Calculated properties

N on O's site near the interface of amorphous Al2O3 on amorphous InGa3Zn2O8, 5.2 Å into the amorphous Al2O3 from interface 1, at a site bonded to 4 Al by TASK (remark: one site in one model; one charge is only metastable; includes a wider rearrangement of the stack; not converged with the cell's size; the same calculation in HSE06 missed its lab check) => (+4/+3) charge transition level above the a-InGa3Zn2O8 VBM -0.01 eV
O interstitial near the amorphous HfO2/amorphous InGa3Zn2O8 interface, depth 2.5 Å in a-HfO2 from interface 1, q = +2: 2 Hf and 1 O neighbours, q = -2: 3 Hf and 1 Zn neighbours by TASK (remark: one site in one model; a metastable level in HSE06; includes a wider rearrangement of the stack; the defect moves or rebonds away from this site; the same calculation in HSE06 missed its lab check) => (-1/-2) charge transition level above the a-InGa3Zn2O8 VBM 1.14 eV